Computed values

Compound  Symmetry  Case  Theory  Remark  Result
gaseous Mo(NtBu)2H2  -  name: bis(tert-butylimido)dihydridomolybdenum  ωB97X-D3(BJ)  -  Hirshfeld charge q(Mo) 0.61 e; Hirshfeld charge on each tert-butylimido ligand -0.16 e; Hirshfeld charge on each terminal H atom bonded to the central Mo -0.15 e
alpha-quartz SiO2  P3221  Zr incorporated on the Si sublattice (Zr_Si), net spin 0 μB at charge 0 and 1 μB at charge -1  DD-r2SCAN  the same atoms are lower as another defect; from an extrapolated curve; such barriers missed their lab check, and real ones can be far lower  classical barrier for electron capture at charge state 0 (configuration-coordinate diagram) 0.04 eV; electron capture barrier from Marcus theory (initial charge state 0) 0.03 eV
InGaZnO4 (amorphous, quench rate = 270 K/ps)  -  O atom (bonded to 1 Ga and 3 Zn; 2.89 Å from the defect) at an O vacancy holding two H (charge +2; as one H on metal and a hydroxyl; the missing O was bonded to 3 Zn; nearest metals Zn at 1.8 Å, Zn at 2.2 Å, Zn at 2.5 Å, Zn at 3.2 Å and In at 3.7 Å)  LAK on r2SCAN geometries  such values missed their lab check; a learned potential made the glass; the sign means little, as η is near 1  NQCC C_Q for ¹⁷O -3.45 MHz
dissociative attachment process e + MoOFCl → Cl⁻ + MoOF in the gas phase  -  -  r2SCAN-D4//ωB97X-D3(BJ)  not checked against measurements  thermodynamic threshold energy at 0 K 0.83 eV
the gas-phase reaction [ZnHF]2 → 2 ZnHF  -  -  a collision-limit estimate on CCSD(T)//PBE0-D3(BJ)  not checked against measurements  log10 of an upper bound on the high-pressure rate constant in s⁻¹ at 200 °C 1.4; log10 of an upper bound on the high-pressure rate constant in s⁻¹ at 300 °C 3.9; log10 of an upper bound on the high-pressure rate constant in s⁻¹ at 400 °C 5.7
AlMe3 adsorbed on β-Si3N4(0001) with 6.0 Si-H and 6.0 NH per nm²  -  coverage 0.67 per nm², intact  rev-vdW-DF2//r2SCAN+rVV10  not checked against measurements; counts from the monomer, though the vapour can be largely dimers  adsorption energy, negative when adsorption is favourable -0.87 eV
isolated Sb adatom on Cu(100)  -  -  PBEsol  not checked against measurements  E_ad, free-atom reference (negative for exothermic adsorption) -4.024 eV
free pair of neutral krypton and gold atoms  -  lowest electronic state found, the interaction energy over the bare nuclei's repulsion  scalar-relativistic r2SCAN  not checked against measurements  interatomic screening function at 1.4 Å separation 0.00141; interatomic screening function at 1.5 Å separation 0.000987; interatomic screening function at 1.6 Å separation 0.000685; interatomic screening function at 1.8 Å separation 0.000321; interatomic screening function at 2 Å separation 0.000144; interatomic screening function at 2.2 Å separation 6.13e-05
amorphous In-Ga-Zn oxide (In:Ga:Zn = 1:4:1)  -  O atom (bonded to 4 Ga; to 3 Ga without the defect; 3.33 Å from the defect) at interstitial H (charge -1; as a hydroxyl; nearest metals Ga at 2.4 Å, Ga at 2.4 Å, Ga at 2.4 Å, Ga at 2.5 Å and Ga at 2.8 Å)  r2SCAN  not checked against measurements; a learned potential made the glass; it may ionize in a larger cell; metals trap two of the electrons, and in HSE06 such forms are almost never as stable as charge +1; without the cell's charged background, about 0.2 eV higher per unit of positive charge; with the core hole its sign may differ  initial-state O 1s core-level binding energy shift relative to the O average in the defect-free film 0.10 eV; initial-state oxygen 1s core-electron binding energy minus that of the same atom without the defect -0.12 eV
pyrite-type RhSe2  Pa-3  r2SCAN structure  r2SCAN+SOC  -  ρ₀λ figure of merit in the constant-mean-free-path approximation 12.3 ×10⁻¹⁶ Ω m²
otherwise H-covered 4H-SiC(0001) with bilayer steps  -  reaction SiHCl(g) → SiHCl* (addition to dangling bonds; one Si atom bonds to the bare site) at a bare C atom at a step's edge, a neighbouring C bears H, 2.62 nm² cell  ωB97M-V//r2SCAN+rVV10 with a CCSD(T) cluster correction  not checked against measurements  overall reaction energy, from the separated reactants to the product -2.44 eV
bare (110) face of NiAl  -  surface Al atom (bonded to 6 Ni and 3 Al, and to O of the adsorbate; 0.2 Å above the adsorbate-free surface's top heavy atom) beside intact adsorbed MoOCl4, coverage 1.08 per nm²  r2SCAN+rVV10  may be in another magnetic state; at best metastable, as a reacted form is lower  shortest Al–Ni bond length 2.48 angstrom; d_max(Al–Ni) 2.64 angstrom; shortest Al–Al bond length 2.88 angstrom; maximum bond distance r_max(Al–Al) 3.02 angstrom; Al–O(ads) bond length 1.82 angstrom